First-principles data

r2SCAN+U predicts that NaCu3O4 (Pm-3n, #223) has a largest atomic moment of 0.47 μB, a magnetisation of 0.07 T, a size of the spin polarisation at Fermi level of 47 % and a lead of parallel spins over the best other order of -18.9 meV per magnetic atom.
r2SCAN+U gives Ba2BiCoO5 (Pna21, #33) a largest atomic moment of 2.71 μB, a magnetisation of 0.00 T and a lead of parallel spins over the best other order of -3 meV per magnetic atom.
r2SCAN+rVV10 gives TiSn2As4 (I4/mmm) (remark: the magnetic order is undecided) a largest atomic moment of 0.19 μB, a magnetisation of 0.02 T, a size of the spin polarisation at Fermi level of 1 % and a lead of parallel spins over the best other order of 2 meV per magnetic atom.
r2SCAN+rVV10 gives Ag2InSbO6 (Pn-3, #201) (remark: the magnetic order is undecided) a largest atomic moment of 0.31 μB, a magnetisation of 0.10 T, a size of the spin polarisation at Fermi level of 100 % and a lead of parallel spins over the best other order of 3 meV per magnetic atom.
DFT-r2SCAN gives TiTaNb4Mn9Sn5 (I-4, #82) a largest atomic moment of 3.46 μB, a magnetisation of 0.89 T, a size of the spin polarisation at Fermi level of 14 % and a lead of parallel spins over the best other order of 74 meV per magnetic atom.
r2SCAN+rVV10 gives Mg2Fe2Se5 (P-3m1) a largest atomic moment of 3.47 μB, a magnetisation of 0.00 T and a lead of parallel spins over the best other order of -349 meV per magnetic atom.
r2SCAN+rVV10 gives CrNbSe4 (P3m1) (remark: the magnetic order is undecided) a largest atomic moment of 2.67 μB, a magnetisation of 0.00 T, a size of the spin polarisation at Fermi level of 0.00 % and a lead of parallel spins over the best other order of 0.0 meV per magnetic atom.
r2SCAN+U gives La2Cu(SeO3)4 (P21/c) a largest atomic moment of 0.70 μB, a magnetisation of 0.00 T and a lead of parallel spins over the best other order of -1 meV per magnetic atom.
DFT-PBEsol gives Re6MnB3 (P63mc, #186) a largest atomic moment of 0.87 μB, a magnetisation of 0.00 T, a size of the spin polarisation at Fermi level of 0.00 % and a lead of parallel spins over the best other order of -6 meV per magnetic atom.
DFT-HSE06 predicts that Ba2La4Al3Ti2WO18 (P-3, #147) has a largest atomic moment of 1.31 μB and a lead of parallel spins over the best other order of -14 meV per magnetic atom.
r2SCAN+U+rVV10 predicts that VSeF2 (R-3m) (remark: the magnetic order is undecided) has a largest atomic moment of 2.29 μB, a magnetisation of 0.55 T, a size of the spin polarisation at Fermi level of 0.00 % and a lead of parallel spins over the best other order of 0.0 meV per magnetic atom.
r2SCAN+U predicts that Ag3NiNbO5 (P21, #4) (remark: the magnetic order is undecided) has a largest atomic moment of 1.68 μB, a magnetisation of 0.04 T and a lead of parallel spins over the best other order of 0.0 meV per magnetic atom.